Computed values

| compound | space group | case | method | result |
|---|---|---|---|---|
| SrZnPbAs2 | R-3m | (0001)-oriented surface | r2SCAN+rVV10 | IP 3.8 eV |
| LiAlC | F-43m | - | DFT-r2SCAN | magnetic moment 0.0 Bohr magnetons per atom |